Mg₄SnSiO₈ (space group C2/m) by DD-RSH-CAM => calculated largest energy gap near the Fermi level 7.111 eV, calculated HOMO-LUMO energy gap ΔEHL 7.111 eV
MnPd₅As (space group P4/mmm), point defect Pb_As, site fraction 1/4 by DFT (PBEsol) => electronic density of states near the Fermi level (within about 0.4 eV) 0.394 states/eV per atom, electron spin polarization in an energy window around EF 32.36 %, net spin magnetic moment per cell 17.1 μ_B, maximum atom-resolved spin moment 3.969 μ_B
Ni₂Cu₂AlIn₂ (space group Amm2) by DFT (PBEsol) => volume per atom 14 Å^3/atom
Hf2TaSe3Te3 (space group P3m1), neutral Te vacancy (site 1 of 3), 36-atom cell by r²SCAN+D3(BJ) => mean outward relaxation of the nearest neighbours around the defect -0.053 Å, maximum host-atom displacement 0.080 Å
Mg₂Pd₅Al (space group Pbam), (100) facet, 10.8 Å thick by DFT (PBEsol) => electronic density of states near the Fermi level (within about 0.2 eV) 0.324 states/eV per atom
Ag₂Al₂SSe₃ (space group C2), (100) facet, 5.4 Å thick by SCAN (remark: doubtful: it includes the strain energy of another functional's geometry) => γ_surf 0.8 J/m^2
VZn₂Ga (space group P4/mmm), point defect Va_V×, 32-atom supercell, referenced to the pure elements by DFT (PBEsol) => E_form 0.9 eV
HfVGa (space group Imma), point defect Ti_V, site fraction 1/12 by r2SCAN meta-GGA => electronic density of states near the Fermi level (within about 0.4 eV) 0.886 states/eV per atom
CaTi₂O₄ (space group Cmcm), point defect Se_O (next to 2 Ca and 3 Ti), site fraction 1/24 by HSE06 hybrid DFT => ΔE_sub 5.9 eV
Mg₂Pd₅Au₅ (space group C2/m) by r²SCAN+rVV10 => electronic density of states near the Fermi level (within about 0.4 eV) 0.347 states/eV per atom
LaVO4 (space group I41/a), (001) surface, 11.9 Å film by HISS+SOC => electron affinity χ 3.1 eV
PbSnTe2 (space group Amm2), Al substituting for Sn, 1 in 6 by rev-vdW-DF2 => ΔE_sub 0.4 eV
Zr₄IrRhCo₂ (space group Amm2) by DFT (PBEsol) => enthalpy of formation -0.6 eV atom⁻¹
CaNiSi3 (space group I4mm) by DFT (PBEsol) => minimum optical phonon frequency ω_min at the Γ point (imaginary modes negative) 149.9 1/cm
Zn₄Al (space group R3̄m) by r2SCAN meta-GGA => electronic density of states near the Fermi level (within about 0.2 eV) 0.269 states/eV per atom
HgSnSe (space group P3m1), (112̄0) facet, 4.1 Å thick by HSE06 hybrid DFT => ionization energy 5.2 eV
VNbO₄ (space group I4̄m2) by HSE06 hybrid DFT => maximum atom-resolved spin moment 1.661 μ_B
BaPdS₂ (space group Cmcm), point defect Sb_S, site fraction 1/16 by HSE06 hybrid DFT => calculated largest energy gap near the Fermi level 1.127 eV, calculated HOMO-LUMO energy gap ΔEHL 1.127 eV, net spin magnetic moment per cell 1 μ_B, maximum atom-resolved spin moment 0.486 μ_B
Ta₂NbP (space group Cmcm), (010) facet, 14.4 Å thick by r2SCAN meta-GGA => γ_surf 2.7 J/m^2
NdTlS₂ (space group R3̄m) by DFT (PBEsol) => net spin moment 0.8 μB per atom
LiScI₄ (space group C2/m), point defect Se_I (next to 1 Li and 2 Sc), site fraction 1/24 by PET-OMat-S+D3(BJ) (machine-learned potential) => ΔE_sub 1.2 eV
LiCu2TaSe4 (space group P-42m) by WC => enthalpy of formation -0.6 eV atom⁻¹
Si₄CSnGe₂ (space group Cm) by GFN1-xTB (tight binding) (remark: doubtful: it relaxed to a cell whose proportions differ from the given one's by over 8%) => E_mix (ref. Si₄CGe₃ and Si₄CSn₃, both Cm) 46.37 meV per atom
Pb5SnS2Te4 (space group Pm), Bi substituting for Pb (site 3 of 5), 1 in 10 by DFT-LDA (remark: doubtful: it includes the strain energy of another functional's geometry) => ΔE_sub 0.7 eV
HZO (HfZrO₄) (space group I4₁md), point defect Va_O× (site 2 of 5), 48-site supercell by r2SCAN meta-GGA (remark: doubtful: the result may have an error that comes from the set-up or the analysis) => mean outward relaxation of the nearest neighbours around the defect -0.056 Å
Y₃Ir₂Pd (space group Cmmm), point defect Co_Ir, 12.5% Co doping by r2SCAN meta-GGA => electronic density of states near the Fermi level (within about 0.4 eV) 0.447 states/eV per atom, electron spin polarization in an energy window around EF -0.96 %, net spin magnetic moment per cell 1.077 μ_B, maximum atom-resolved spin moment 1.648 μ_B
MnAu5Cu (space group P4/mmm), neutral Cu-on-Au antisite (11-fold site), 28-atom cell by DFT (PBEsol) => mean outward relaxation of the nearest neighbours around the defect -0.046 Å, maximum host-atom displacement 0.081 Å
Co₅Cu₂ (space group C2/m) by r2SCAN meta-GGA => electronic density of states near the Fermi level (within about 0.4 eV) 0.723 states/eV per atom, electron spin polarization in an energy window around EF -62.84 %, maximum atom-resolved spin moment 1.925 μ_B
Nb3Mo3Al2C4 (space group P3m1), neutral Mo vacancy (site 1 of 3), 48-atom cell by HISS => electronic density of states near the Fermi level (within about 0.4 eV) 0.316 states/eV per atom
SrAg₂SeTe (space group P3m1), (112̄0) facet, 6.8 Å thick by MS0 => calculated Eg^dir 1.348 eV
A15 V₃Au by M11-L => electronic density of states near the Fermi level (within about 0.4 eV) 1.357 states/eV per atom
monoclinic tungsten trioxide (space group P2₁/c), point defect Si_W (site 2 of 2), site fraction 1/8 by r2SCAN meta-GGA (remark: doubtful) => ΔE_sub 3.7 eV